Calculated properties

- MoFe4Ir in F-43m: r2SCAN unscreened Drude plasma energy 3.51 eV, position of the lowest plasmon resonance 17.04 eV, solar absorptance of an opaque sample 37 %, luminous transmittance T_lum for a 10 nm thin film 12 %, average interband dielectric loss factor ε″ over the 800–2500 nm band 51
- La₂Ni₂Ru in C2/c: r2SCAN unscreened Drude plasma energy 2.44 eV, minimum unscreened plasma energy over polarizations 2.07 eV, position of the lowest plasmon resonance 10.07 eV, solar absorptance of an opaque sample 41 %, luminous transmittance T_lum for a 10 nm thin film 17 %, width of the hyperbolic region 0.00 eV
- Sc6RhAu5 in Cmmm: r2SCAN unscreened Drude plasma energy 4.79 eV, minimum unscreened plasma energy over polarizations 4.20 eV, position of the lowest plasmon resonance 12.05 eV, LSPR quality factor −ε′/ε″ (λ = 633 nm) 0.64, solar absorptance of an opaque sample 40 %, luminous transmittance T_lum for a 10 nm thin film 60 %
- VMo₅ in Cmmm: r2SCAN unscreened Drude plasma energy 7.28 eV, minimum unscreened plasma energy over polarizations 7.03 eV, position of the lowest plasmon resonance 11.22 eV, LSPR quality factor −ε′/ε″ (λ = 633 nm) 0.02, solar absorptance of an opaque sample 34 %, luminous transmittance T_lum for a 10 nm thin film 14 %
- Fe3Al in I4/mmm: r2SCAN unscreened Drude plasma energy 6.23 eV, minimum unscreened plasma energy over polarizations 6.17 eV, position of the lowest plasmon resonance 18.51 eV, LSPR quality factor −ε′/ε″ (λ = 633 nm) 0.07, solar absorptance of an opaque sample 38 %, luminous transmittance T_lum for a 10 nm thin film 25 %
- EuPdPt in Imma: r2SCAN unscreened Drude plasma energy 3.32 eV, minimum unscreened plasma energy over polarizations 2.87 eV, position of the lowest plasmon resonance 23.92 eV, LSPR quality factor −ε′/ε″ (λ = 633 nm) 0.02, solar absorptance of an opaque sample 42 %, luminous transmittance T_lum for a 10 nm thin film 20 %
- BaSr₃Pd₈ in R3m: r2SCAN unscreened Drude plasma energy 2.52 eV, position of the lowest plasmon resonance 7.96 eV, solar absorptance of an opaque sample 47 %, luminous transmittance T_lum for a 10 nm thin film 23 %, width of the hyperbolic region 0.00 eV, average interband dielectric loss factor ε″ over the 800–2500 nm band 25
- BaRhAgSb₂ in P4/nmm: r²SCAN+rVV10 unscreened Drude plasma energy 4.29 eV, minimum unscreened plasma energy over polarizations 2.81 eV, position of the lowest plasmon resonance 11.82 eV, LSPR quality factor −ε′/ε″ (λ = 633 nm) 0.18, solar absorptance of an opaque sample 49 %, luminous transmittance T_lum for a 10 nm thin film 53 %